Calculated properties

Randomly placed Br atoms on Rh sites in Rh (Fm-3m) (2.9 per 100 lattice sites) was studied in DFT-PBEsol, where its N(EF) equals 1.2 states/(eV atom). Within RPBE-D3//r2SCAN+rVV10, Zr(NMe2)4 adsorbed on Ge(100)-(2×1), with one OH and one H on each dimer, and every OH on the same side of the row (coverage 0.78 per nm², reacted: ZrC8H25N4 (with H from the surface, on O)) (remark: not checked against measurements; other products may be lower) is found to have an adsorption energy of the reacted state relative to the gas-phase molecule (negative if exothermic) of -2.39 eV. Within r2SCAN with a full core hole, an O atom (of a hydroxyl; neighbours In at 2.12 Å (which has 4 O), In at 2.32 Å (5 O), In at 2.60 Å (6 O); H at 0.973 Å; 0.97 Å from the defect) at interstitial H (charge +1; as a hydroxyl; nearest metals In at 2.5 Å, In at 2.7 Å, In at 2.8 Å, Zn at 2.9 Å and Zn at 3.1 Å) in amorphous phase of In-Ga-Zn-O with 2:1:3 cation stoichiometry (remark: such values missed their lab check; a learned potential made the glass) is found to have a chemical shift of the O K absorption edge onset vs. the same atom with the defect absent of 2.16 eV and an O K-edge NEXAFS centroid shift referenced to the same atom without the defect of 0.88 eV. the reaction Mo((CH3)3CN)2(N(CH3)2)2* → Mo((CH3)3CN)(N(CH3)2)2* + (CH3)3CN* on Si-terminated tetragonal MoSi2(112) precovered with 2.4 N(CH3)2 per nm² (surface cell area 1.65 nm²) was studied in harmonic transition-state theory on optB88-vdW//rev-vdW-DF2 (remark: the same calculation in rev-vdW-DF2 missed its lab check on clean surfaces' barriers; the surface itself rearranges; the layer rearranges into a higher form than its reference, and a lower one may exist; may be too fast, as any rise to the separated fragments isn't counted), where its log10 of the forward rate coefficient in s⁻¹ at 200 °C equals -8.7, its log10 of the forward rate coefficient in s⁻¹ at 300 °C equals -5.1, its log10 of the forward rate coefficient in s⁻¹ at 400 °C equals -2.5 and its log10 of the reactive sticking coefficient at 300 °C, neglecting site blocking by the layer equals -8.3. A substitutional Na impurity at the Mg site (NaMg) in CdMg₃Te₄ (P4̄3m, cubic) (ordered phase of the alloy, optimal growth conditions for incorporation, chemical potentials of -1.67 eV (Na) and -1.96 eV (Mg) relative to their elemental references) was studied in r2SCAN+rVV10 with HSE06 band edges + a polaron self-interaction correction (remark: not converged with the cell's size; not checked against measurements), where its defect formation energy at the valence band maximum (q = 0) equals 1.28 eV. Within HSE06 on r2SCAN+rVV10 geometries, O-bonded H⁺ at the (110)-oriented 180° wall in tetragonal PbTiO₃ (epitaxially strained to SrTiO₃ (a and b fixed), charge state q = +1, defect at fractional coordinates (0.5, 0.5, 0) of the non-polar parent cell, one defect per 91 Å² of wall) (remark: not checked against measurements; uncorrected for its images' field, which can attract the wall) is found to have a defect–domain-wall binding energy (positive = attractive) of 0.182 eV and an absolute difference in defect energy between the two domains of 0.000 eV. Within hybrid DFT (HSE06), a Ga dangling bond (backed by three N) with added S near the interface of SiO2 on the polar faces of GaN (0.7 Å into the GaN from interface 1, the Ga face, (0001), of GaN against SiO2) (remark: one site in one model; the passivant also bonds to other atoms) is found to have a total spin magnetisation in charge state +1 of 0.00 Bohr magnetons, a d(S–O), shortest bond of the S atom, q = +1 of 1.785 Å and a net atomic charge on the S atom from IAO population analysis, charge state +1 of 0.34 e. a free-standing ZrO₂ slab (parent phase: monoclinic P21/c, orientation: (001), cation layers: 6) (bare 2×1 supercell of 54 Å² with 1 Sn substituting for Zr, dopants in the surface cation layer) was studied in PBEsol on r2SCAN+rVV10 geometries (remark: not checked against measurements), where its solution energy (taking up rutile SnO2 and giving off monoclinic ZrO2) equals 0.175 eV per Sn and its vacuum-level offset of the doped film minus that of the undoped film (dopant-side face relative to the opposite face) equals 0.26 eV. CH adsorbed on Si-terminated TaSi2(10-12) precovered with 7.9 Si per nm² (1.53 nm² cell) was studied in rev-vdW-DF2, where its adsorbate net charge from Bader charge analysis equals -1.84 e, its adsorption-induced work function change equals -0.14 eV and its harmonic ν_max of the adsorbate equals 3001 cm^-1. An In atom (bonded to 6 O; 2.90 Å from the defect) at interstitial H (charge -1; as a hydroxyl; nearest metals In at 2.6 Å, In at 2.6 Å, In at 2.8 Å, In at 2.9 Å and In at 3.3 Å) in amorphous In-Ga mixed oxide with a molar In-to-Ga ratio of 2:1 was studied in DFT (r2SCAN) (remark: such values missed their lab check, which had only other elements; a learned potential made the glass; metals trap two of the electrons, and in HSE06 such forms are almost never as stable as charge +1), where its ¹¹⁵In quadrupolar coupling constant C_Q equals -222 MHz and its asymmetry parameter of the nuclear quadrupole interaction equals 0.76. Within rev-vdW-DF2, the surface reaction CH₃OH* → CH₂OH* + H* over Ir(111) in the presence of 1.9 adsorbed acac groups per nm² (1.61 nm² cell, acac: acetylacetonate) (remark: this method missed its lab check on clean surfaces' barriers; any barrier to entering the layer is left out) is found to have a TS energy vs. gas-phase reactant of -0.13 eV. Within optB86b-vdW on r2SCAN geometries, the vanadium interstitial in CMo (P6̄m2, hexagonal) (remark: not checked against measurements) is found to have a dissolution energy of V, referenced to bulk V of 6.31 eV. The ligand transfer F* + TaCl5 → Cl* + TaFCl4, which hands Cl to a top Li atom (originally bonded to 5 F) on (100)-oriented LiF surface (1.18 nm² surface cell) was studied in r2SCAN+rVV10, where its ΔZPE of adsorption before reaction equals 0 eV and its zero-point contribution to the reaction energy with reactants and products both at infinite separation equals 0.00 eV. Sn on Si's site near the interface of SiO2 on Si0.75Ge0.25(001) strained to Si (at a depth of 1.1 Å in amorphous SiO₂ from interface 1, 4-fold coordinated by O) was studied in hybrid DFT (HSE06) (remark: one site in one model; one charge is only metastable; this method missed its lab check; includes rebonding), where its trap energy ET − Ev in Si₀.₇₅Ge₀.₂₅ band-edge reference, vertical transition -1 → 0 equals -0.17 eV, its E_relax after vertical transition (-1 → 0) equals 2.02 eV and its ΔQ (0/-1) equals 14.2 amu^½ Å. Ag at the (112̄4)[11̄00] symmetric tilt grain boundary in hcp Ru (replacing Ru, 3.1 solute atoms per nm²) was studied in r2SCAN + Landauer transport (remark: this method missed its lab check on pure metals' clean boundaries; may not be converged), where its added area-specific resistance vs. the undoped boundary equals -0.061 fΩ m², its specific resistance equals 0.682 fΩ m², its mean electron reflection probability equals 54.6 % and its ballistic Landauer conductance per unit area equals 0.8004 ×10¹⁵ S/m². Within DFT (r2SCAN), an O atom (neighbours In at 2.18 Å (which has 5 O), In at 2.23 Å (4 O), In at 2.23 Å (5 O), In at 2.25 Å (6 O); 2.77 Å from the defect) at an O vacancy holding one H (charge 0; as H on metal; the missing O was bonded to 2 In and 1 Zn; nearest metals In at 1.9 Å, In at 2.1 Å, Zn at 2.1 Å, Ga at 3.3 Å and Zn at 3.4 Å) in amorphous InGaZnO₄ cooled from the melt at 3 K/ps (remark: not checked against measurements; a learned potential made the glass; it may ionize in a larger cell; this form is never the stable one in HSE06) is found to have a one-third of the trace of the ¹⁷O hyperfine tensor of -140 MHz, a principal value of A(¹⁷O) with the smallest magnitude of -126 MHz, a principal ¹⁷O hyperfine coupling constant of intermediate magnitude of -127 MHz and a ¹⁷O hyperfine tensor eigenvalue of greatest magnitude of -166 MHz. Within hybrid DFT (HSE06), an O vacancy near the interface of SiO2 on Si3N4 (model 2) (at a depth of 3.2 Å in amorphous SiO₂ from interface 1, 2-fold coordinated by Si) (remark: one site in one model) is found to have a total spin magnetisation in charge state +2 of 0.00 Bohr magnetons and a nearest Si–Si spacing across the vacancy for q = +2 of 4.60 Å. Within transition-state theory on r2SCAN+rVV10, a lone Mn adatom at a square-microfaceted A step on Al(111) (remark: this method missed its lab check on barriers; the adatom is metastable, as it's lower once it enters or rearranges the surface; only a scale, as the barrier is under 3 kT) is found to have a rate constant k(25 °C) per path for terrace hops of 8.2e+11 s⁻¹, a rate constant k(100 °C) per path for terrace hops of 9.9e+11 s⁻¹, a rate constant k(250 °C) per path for terrace hops of 1.2e+12 s⁻¹ and a rate constant k(400 °C) per path for terrace hops of 1.4e+12 s⁻¹. A Ca–N defect pair (CaZr–NO) in m-O₂Zr (charge +2, spin 1/2, on the O site with 3 Zr at a mean 2.09 Å, about C1 symmetry, nucleus: Ca with 6 O at 2.17 to 2.37 Å and 1 N at 2.94 Å, part of the defect, 2.94 Å from the atom with the most spin) was studied in hybrid DFT (HSE06) (remark: the isotropic part lacks core polarization), where its principal ⁴³Ca hyperfine coupling smallest in magnitude equals 0.15 MHz, its intermediate-magnitude principal value of the ⁴³Ca hyperfine tensor equals 0.65 MHz and its largest-magnitude principal value of the ⁴³Ca hyperfine tensor equals 0.67 MHz. An Al atom (bonded to 5 O at 1.75 to 2.08 Å; bonded to the added O; 2.1 Å into the amorphous Al2O3 from the interface) at interstitial O (charge -2; 0.3 Å into the amorphous Al2O3 from the interface) in a stack of amorphous Al2O3 on amorphous InGaZn4O7 was studied in HSE06 ΔSCF (remark: atoms' shifts narrowly missed their lab check; one small model of the interface; includes a wider rearrangement of the stack; atoms move off their sites; the frozen core made Al's shifts 12% off in test molecules), where its Al 2p chemical shift relative to the same atom in the absence of the defect equals -1.46 eV. An O atom (neighbours Ga at 1.89 Å (which has 5 O), In at 2.06 Å (6 O), In at 2.25 Å (5 O)) in amorphous phase of In-Ga-Zn-O with 2:2:1 cation stoichiometry (quenched sample no. 6, free of defects, convolved with a 1 eV broadening function, energies calibrated on the observed peak of ZnO) was studied in r2SCAN with half a core hole (remark: not checked against measurements; a learned potential made the glass), where its cross section at the 1st of 3 maxima in the O K-edge NEXAFS spectrum equals 1.07 Mb, its peak absorption cross section at the oxygen K edge (2nd peak out of 3) equals 0.70 Mb and its σ_peak (O K-edge XAS, peak 3 of 3) equals 0.94 Mb. An In atom (bonded to 6 O; 2.74 Å from the defect) at interstitial H (charge -1; as a hydroxyl; nearest metals In at 2.6 Å, In at 2.7 Å, In at 2.7 Å, In at 2.9 Å and In at 2.9 Å) in amorphous form of In₂O₃ was studied in DFT (r2SCAN) (remark: such values missed their lab check, which had only other elements; a learned potential made the glass; metals trap two of the electrons, and in HSE06 such forms are almost never as stable as charge +1; includes a lasting rearrangement of the glass; the sign means little, as η is near 1), where its ¹¹⁵In quadrupolar coupling constant C_Q equals -87 MHz and its asymmetry parameter of the nuclear quadrupole interaction equals 0.90. the bond-breaking step AlH(CH₃)Cl* → AlHCl* + CH₃* on the Al/Cu-terminated (101) slab of θ-CuAl₂ was studied in RPBE//rev-vdW-DF2, where its transition-state energy relative to the adsorbed reactant equals 0.58 eV and its TS energy vs. gas-phase reactant equals -0.21 eV. a shorted FeCAP made of (001)-oriented Pca21 HfO₂ and W(110) electrodes (8 cation planes thick, bcc W strained to fit the film, abrupt single-domain model, polarization counted from cubic fluorite, with 1/2 H added for each outermost cation at its top interface, at the top electrode) was studied in LDA on r2SCAN+rVV10 geometries (remark: the same calculation in r2SCAN+rVV10 missed its lab check; includes any change in the interface's bonding), where its change in the interfacial barrier EC − EF on ferroelectric switching (P away from minus toward the electrode) equals -0.16 eV.